PW6B95-D3(BJ)//ωB97X-D3(BJ) run on intermediate in the gas-phase ligand-exchange reaction MoO2Br2 + BH3 → MoH(O)2Br + BH2Br, singlet, whose only reacting bonds are the old Mo-Br and the new Mo-H, off the path (remark: not checked against measurements) finished: enthalpy minus the summed enthalpies of the isolated reactants, all at 298 K = -82.0 kJ mol⁻¹